At the PET-OMat-S (machine-learned potential) level, CrMnTe2 in Pnnm shows an enthalpy of formation of -0.09 eV per atom. According to GGA-PBE, monoclinic TaSbSe5 in Pm has an atomic volume of 38.7 Å3/atom. According to GGA-PBE, cubic cobalt monogermanide (CoGe) in P213 (same cell size and shape as CoSi) (remark: without LO-TO splitting) has a highest optical phonon frequency at Γ of 354 cm^-1. At the r²SCAN level, orthorhombic In2NP in Pmc21 shows a θD from elastic constants of 327.7 K. According to DFT-LDA, In3AlP2As2 in C2 has an atomic volume of 24.9 Å3/atom. At the MACE-MPA-0 (machine-learned potential) level, K3PtO2 in P42/mnm shows a single-crystal elastic constant C44 of 0.89 GPa. According to PET-MAD-S 1.6+D3(BJ) (machine-learned potential), rhombohedral zinc tin trioxide (ZnSnO3) in R3m (biaxial ε∥ = +2.4%, (0001) plane) has a lowest zone-centre optic mode frequency (negative when imaginary) of 127.8 cm^-1. According to r²SCAN, orthorhombic iron diboride (FeB2) in Pnma has a calculated Eg (direct) of 0.784 eV. According to GGA-PBEsol, NaLaMn2O6 in P4/mmm (no spin) has a mean density of states in a window of roughly ±0.2 eV centred on EF of 0.767 states/eV per atom and an energy referenced to the solution from a ferromagnetic initial guess of 532.1 meV per Mn atom. At the PET-MAD-S 1.6 (machine-learned potential) level, orthorhombic Li3SiC2 in Imm2 shows a lowest zone-centre optic mode frequency (negative when imaginary) of 61.09 cm^-1. At the GGA-PBE level, monoclinic Ni3Fe3C2 in C2 (under uniaxial strain of -3% in the [001] direction) shows a net spin moment of 0.82 Bohr magnetons per atom. According to GGA-PBEsol, Ga4P3As in P-4m2 (remark: without LO-TO splitting) has a highest optical phonon frequency at Γ of 381 cm^-1.